## polar orthorhombic (Pca21) HfO2 with Gd on 6.25% of the cation sites and compensating vacancies on 1.56% of the O sites, (111) film at -1% biaxial strain, one quasi-random Hf30Gd2O63 cell
r2SCAN+rVV10 results
effective coordination number of Gd: 6.4
mean bond length around Gd: 2.282 angstrom
effective coordination number of Hf: 6.7
mean bond length around Hf: 2.123 angstrom
effective coordination number of O: 3.4
mean bond length around O: 2.127 angstrom